Calculated properties

When an O vacancy (charge +1; the missing O was bonded to 1 In, 1 Ga and 2 Zn; nearest metals Ga at 1.9 Å, Zn at 2.2 Å, Zn at 2.3 Å, In at 2.4 Å and Zn at 3.3 Å) in InGaZnO4 (amorphous) is calculated with LAK on r²SCAN geometries (remark: not checked against measurements; a learned potential made the glass; it may ionize in a larger cell; this form is never the stable one in HSE06), the rms EPR linewidth ΔB_rms (whole pattern, In, Ga and H hyperfine structure) is 71.7 mT, the second-moment width √M2 of the full In, Ga and H ESR hyperfine envelope omitting the nucleus with the largest share of M2 is 22.8 mT and the PR_spin (fraction of cell, ≈170 atoms) is 0.046.